Computed values

Calculations on MgTlI3 [P2_1/m] with DFT (LDA) yield a formation energy from the elements of -1.2 eV/atom.

Calculations on ordered In0.8Al0.2As [R3m] with BEEF-vdW yield a formation energy from the elements of -0.3 eV/atom.